Computed values

| crystal | space group | theory | result |
|---|---|---|---|
| MoMnCo2 | P4/mmm | r2SCAN | Vzz(Mo) -2.04 ×10²¹ V/m²; electric field gradient asymmetry η at the molybdenum nucleus 0.00; magnitude of the Mo quadrupole coupling constant 1.08 MHz; highest Mo NQR frequency 0.325 MHz; Vzz(Mn) 0.40 ×10²¹ V/m²; electric field gradient asymmetry η at the manganese nucleus 0.00 |
| Au2In3 | P63/mmc | r2SCAN | ΔEf -0.3 eV per atom |
| Hf4Zn2CN | P-3m1 | r2SCAN | ΔEf -0.8 eV per atom |
| In2BiSe | I41/amd | r2SCAN+rVV10 | number of electrons in occupied 5s states per In atom 1.3; EF-referenced center of mass of the occupied In 5s partial DOS -4.96 eV; number of electrons in occupied 5p states per In atom 1.5; number of electrons in occupied 6s states per Bi atom 1.6; EF-referenced center of mass of the occupied Bi 6s partial DOS -10.95 eV; number of electrons in occupied 6p states per Bi atom 3.3 |